| Compound | Space group | Case | Functional | Remark | Result |
|---|---|---|---|---|---|
| Rh5Ir3 | No. 25 | neutral vacancy on the rhodium sublattice (site 2 of 4), calculated in a cell of 32 atoms | HSE06 | - | density of states within about 0.4 eV of the Fermi level 0.850 states/eV per atom |
| Au6LaSi2 | No. 123 | germanium substitutional on silicon, 1 of 8 replaced | PBEsol | - | substitution energy 0.3 eV |
| CdV2Br6 | No. 12 | - | r2SCAN+D3(BJ)-ATM | not the ground state | largest spin moment on one atom 2.709 μB |
| PdMg2O4 | No. 65 | platinum substitutional on palladium, 1 of 4 replaced | SevenNet-l3i5 (machine-learned potential) | - | substitution energy -0.6 eV |
| FeOCl-type ZrNCl | - | freestanding sheet, 1-layer | LDA | - | ionization energy 6.7 eV |
| In3Au8 | No. 12 | silver substitutional on indium (next to 11 Au and 1 In), 1 of 9 replaced | PBEsol | - | substitution energy 0.2 eV |
| CuDyAs2 | No. 129 | - | PBEsol+SOC | - | net moment 1.2 μB/atom |
| InLa4Ge | No. 11 | barium substitutional on lanthanum (next to 2 Ge and 1 In), 1 of 16 replaced | HSEsol | - | density of states within about 0.4 eV of the Fermi level 0.823 states/eV per atom |